Simulation summary

## orthorhombic TiGeTe4 in Cmc2_1, No. 36
r2SCAN+rVV10 results
E_exf: 22.98 meV/Å²

## monoclinic USr4N4 in C2/m, No. 12
r2SCAN+rVV10 results
E_exf: 71.6 meV/Å²
exfoliation energy E_exf (dispersion term omitted): 60.9 meV/Å²

## Bi2TeS5 in P21/m
r2SCAN+rVV10 results
E_exf: 31.2 meV/Å²
exfoliation energy E_exf (dispersion term omitted): 17.55 meV/Å²

## monoclinic UBr3F in C2/m, No. 12
r2SCAN+D4 results
E_exf: 9.0 meV/Å²